According to r2SCAN meta-GGA, cubic Ta$_{7}$C$_{8}$ (tantalum carbide) [Fm-3m] (spin polarization neglected) has a ΔH$_{f}$ of -0.4 eV per atom.
According to r2SCAN meta-GGA, Li2Pd2Be [Pm] has a ΔH$_{f}$ of -0.4 eV per atom.
At the r2SCAN+rVV10 level, rhombohedral SrPbS$_{2}$ (strontium lead sulfide) [R-3m] shows a ΔH$_{f}$ of -1.6 eV per atom.
According to r2SCAN meta-GGA, IrPd21Ge8Te6 [Cm] has a ΔH$_{f}$ of -0.4 eV per atom.
According to r2SCAN meta-GGA, tetragonal ThZn$_{8}$Cu$_{16}$Ge$_{7}$S$_{32}$ [P-42m] has a ΔH$_{f}$ of -0.6 eV per atom.
According to r2SCAN+rVV10, tetragonal Ru$_{2}$MgCa$_{3}$NaSi$_{2}$ [P4/nmm] has a ΔH$_{f}$ of -0.5 eV per atom.
At the r2SCAN meta-GGA level, trigonal ZnGe$_{2}$I$_{6}$ [P-3m1] shows a ΔH$_{f}$ of -0.4 eV per atom.
At the r2SCAN meta-GGA level, tetragonal Hf-Zn-Ga compound HfZnGa$_{2}$ [I4/mmm] shows a ΔH$_{f}$ of -0.4 eV per atom.
At the DFT (PBEsol) level, monoclinic KS$_{9}$ (potassium sulfide) [C2] shows a ΔH$_{f}$ of -0.2 eV per atom.
According to r2SCAN+U, TlCrO4Cl [P4/n] has a ΔH$_{f}$ of -1.2 eV per atom.
According to r2SCAN+rVV10, Gd2O5 [C2/m] has a ΔH$_{f}$ of -2.6 eV per atom.
According to r2SCAN meta-GGA, Ba2Y3Ge4 [Pnma] has a ΔH$_{f}$ of -0.8 eV per atom.